Sb3GaS4Te2 (Cm)
functional: HLE17
remark: doubtful
direction-averaged hole mass m_h (harmonic mean): 0.765 m₀

Cd2PbS3 (P6_3mc)
functional: DFT-PBEsol
remark: doubtful
direction-averaged hole mass m_h (harmonic mean): 0.780 m₀

In2ZrF6 (P-3m1)
functional: MS0
remark: doubtful
direction-averaged hole mass m_h (harmonic mean): 2.837 m₀

HfPbGe2O8 (P2/m)
functional: AM05
direction-averaged hole mass m_h (harmonic mean): 1.562 m₀